Calculated properties

Cu2MnGeS4 (space group I-42m) by DFT (r2SCAN) => unit cell dimension a 5.389 Å, length of lattice vector c 10.46 Å, theoretical density 4.188 g/cm³, average nearest-neighbor distance 2.280 Å, smallest first-neighbour distance of copper 2.291 Å, largest Cu–ligand distance in the first coordination shell 2.291 Å [experiment: Cu2MnGeS4 (orthorhombic, Pmn21): density 4.11 g/cm³ (X-ray density)]
tetragonal ScPt2Cu (space group #123) by PET-OMAD-S (machine-learned potential) => volume 15 Å³ per atom
trigonal Fe3Co4Pd3 (space group #156) by optB86b-vdW => electronic density of states near the Fermi level (within about 0.2 eV) 1.080 states/eV per atom, spin polarization near the Fermi level -69.29 %, highest spin magnetic moment among all atomic sites 2.702 μ_B
Ca2Co3As4 (space group P4mm) by LAK (remark: doubtful: it includes the strain energy of another functional's geometry) => enthalpy of formation -0.4 eV atom⁻¹